Q: What does SevenNet-0 (machine-learned potential) give for trigonal CuCoBa<sub>2</sub>O<sub>6</sub> (space group P-3m1, no. 164) (remark: doubtful: the cell and its end members may not have kept one structure)?
A: The energy of mixing from BaCoO3 and BaCuO3 in the P63/mmc structure is -8.489 meV/atom.